First-principles data

We ran r2SCAN on RhMnSm₂O₆ (P1̄) (remark: 4f moments left out) and found that its magnetization M is 0.0 μ_B/atom. When Nb2Pt (P42/mnm) is calculated with r2SCAN, the magnetization M is 0.0 μ_B/atom. When GaMg₆Ge₂ (Immm) is calculated with PBEsol, the magnetization M is 0.0 μ_B/atom. We ran r²SCAN+U on GaMnBiO₅ (Pbam) and found that its magnetization M is 0.0 μ_B/atom. When TmN (Fm-3m) is calculated with r2SCAN (remark: 4f moments left out), the magnetization M is 0.0 μ_B/atom. When AlBa₂Ge₂ (Ibam) is calculated with r2SCAN, the magnetization M is 0.0 μ_B/atom. When WMo3 (Pm-3n) is calculated with r2SCAN, the magnetization M is 0.0 μ_B/atom. When Ni₁₂Sc₂P₇ (P6̄) is calculated with PBEsol, the magnetization M is 0.0 μ_B/atom. We ran r2SCAN on RuBa₂TlO₆ (C2/m) and found that its magnetization M is 0.0 μ_B/atom. When Hf₄BN₃ (C2/m) is calculated with r2SCAN, the magnetization M is 0.0 μ_B/atom. We ran r2SCAN on In2AlN3 (Cmc21) and found that its magnetization M is 0.0 μ_B/atom. When GdMgGaO4 (Pnma) is calculated with r2SCAN (remark: the magnetic order is undecided), the magnetization M is 0.0 μ_B/atom.